First-principles data

1. tetragonal Hf2Ru (space group P4/mmm), (110) surface, 9.1 Å film: HSEsol (remark: doubtful: it includes the strain energy of another functional's geometry) γ_surf 2.19 J/m2
2. monoclinic Zr8N3O2 (space group C2/m): DFT (PBEsol) mean density of states in a window of roughly ±0.4 eV centred on EF 0.523 states/eV per atom
3. rhombohedral V6Mo (space group R-3), (11-20) surface, 11.1 Å film: r2SCAN+SOC γ_surf 3.09 J/m2
4. tetragonal Cs2AuBr7 (space group I4/mmm): PET-OMAD-S+D3(BJ) (machine-learned potential) bulk modulus 18 GPa
5. orthorhombic GaAl2NP2 (space group Imm2): hybrid DFT (HSE06) GH 64.17 GPa, E_Hill 161.3 GPa, Voigt-Reuss-Hill Poisson ratio ν_VRH 0.257, polycrystalline P-wave velocity 7.713 km/s, isotropic aggregate VS 4.410 km/s, Debye temperature from elastic constants 570.2 K
6. tetragonal ScTi2Co3 (space group P4/mmm): vdW-DF2 calculated band-gap energy 0.00 eV
7. 211 MAX phase Ta2AlC: vdW-DF3-opt1 mean density of states in a window of roughly ±0.4 eV centred on EF 0.318 states/eV per atom
8. K7NaO4 (space group Imm2): DFT (PBEsol) electron effective mass m* 0.36 m₀
9. L12 TaIr3 (space group Pm-3m), In substituting for Ir, 1 in 24: DFT (r2SCAN) energy of substitution 1.87 eV
10. Hf2VC3 (space group P-3m1), N substituting for C (next to 3 Hf and 3 V), 1 in 12: hybrid DFT (HSE06) (remark: doubtful: it includes the strain energy of another functional's geometry) energy of substitution -1.62 eV
11. triclinic ordered RbTe0.5Se0.5S2 (space group P1): hybrid DFT (HSE06) Debye temperature from elastic constants 137.1 K
12. Nb2Ru3Al (space group P4/mmm), (101) surface, 11.7 Å film: BEEF-vdW (remark: doubtful: it includes the strain energy of another functional's geometry) γ_surf 2.77 J/m2